crystal; symmetry; functional; volume [Å³ per atom]
Li2IrOsO6; R-3; SevenNet-0 (machine-learned potential); 10.1